amorphous SiO2 slab with 4.1 Si-bound CH3 groups per nm² of surface, etch step (*O)3Si(CH3) + HCl(g) → (*O)3SiCl + CH4(g) (HCl replacing CH3), Si site, reactant r(Si-O) = 1.62, 1.64, 1.67 Å and r(Si-C) = 1.85 Å, rupture of the 1.85 Å bond, A_cell = 1.45 nm² by rev-vdW-DF2//r²SCAN+rVV10 (remark: not checked against measurements; may include the release of crowding strain; one patch of a glass that a learned potential made; one site of one small amorphous model) → reaction energy (from the separated reactants to the separated products) -0.99 eV, reaction energy (from the separated reactants to the adsorbed products, before desorption) -1.21 eV, desorption energy of the gaseous product 0.22 eV
the reaction cyclo[CCHCHCHCHCH]* + O* → cyclo[CCCHCHCHCH]* + OH* on Ru(10-11) by optB88-vdW//rev-vdW-DF2 (remark: not checked against measurements) → reaction energy (each species adsorbed separately) 0.36 eV
elementary step BHF* + * → BF* + H* on W(110) by r²SCAN+rVV10//rev-vdW-DF2 (remark: not checked against measurements) → reaction energy (each species adsorbed separately) -0.34 eV
the reaction cyclo[CCCHCHCHCH]* → CCHCHCHCHC* on Mo(110) by r²SCAN+rVV10//rev-vdW-DF2 (remark: not checked against measurements) → reaction energy (each species adsorbed separately) -0.64 eV
a-HfO2 (6.7 OH/nm²), reaction O-H* + benzaldehyde → O-(benzaldehyde·H)*, surface cell area 1.19 nm² by rev-vdW-DF2//r²SCAN+rVV10 (remark: not checked against measurements; one patch of a glass that a learned potential made) → reaction energy (from the separated reactants to the adsorbed products) -0.60 eV
TiN(111) ending in a complete oxygen layer at the would-be nitrogen sites, with every third O atom bonded to H, reaction O-H* + MoOCl4 → O-MoOCl3* + HCl, surface cell area 0.93 nm² by RPBE//r²SCAN+rVV10 (remark: not checked against measurements) → reaction energy (from the separated reactants to the adsorbed products) -0.11 eV, reaction energy (from the separated reactants to the separated products) -0.09 eV, desorption energy of the gaseous product 0.02 eV
reaction Me-amd* → CH3NC(CH3)NCH2* + H* on Al/Co-terminated CoAl(110), Me-amd: N,N'-dimethylacetamidinate by rev-vdW-DF2 (remark: not checked against measurements) → reaction energy (each species adsorbed separately) -0.44 eV
the reaction C2H5* → CH3* + CH2* on Ni/Si-terminated NiSi(010) (axes b < a < c) by RPBE//rev-vdW-DF2 (remark: not checked against measurements) → reaction energy (each species adsorbed separately) -0.28 eV
adsorbate-free m-ZrO2(-111), etch step *Zr + *OH + HBr(g) → *Zr-Br + H2O(g) (HBr turning OH into H2O; once the site has reacted with 1 HBr), 1.33 nm² supercell by RPBE//r²SCAN+rVV10 (remark: not checked against measurements; other bonds change too) → reaction energy (from the separated reactants to the separated products, at the best site found) -0.24 eV
CH3C(CH)(CH3)NH2* → CH3C(CH)CH3* + NH2* on Cu(111) by rev-vdW-DF2 (remark: not checked against measurements) → reaction energy (each species adsorbed separately) 0.18 eV
reaction NO* → N* + O* on Mo/Si-terminated tetragonal MoSi2(110) by r²SCAN+rVV10//rev-vdW-DF2 (remark: not checked against measurements) → reaction energy (each species adsorbed separately) -2.82 eV
step in which adsorbed RhH(CO)4 and adsorbed H react to give adsorbed Rh(CO)4 and adsorbed H2 on Rh(111) by rev-vdW-DF2 (remark: this method puts whole depositions too far uphill; a bond is so stretched that an adsorbate may be little more than its pieces; a ligand is bound by another atom than usual) → reaction energy (each species adsorbed separately) -0.30 eV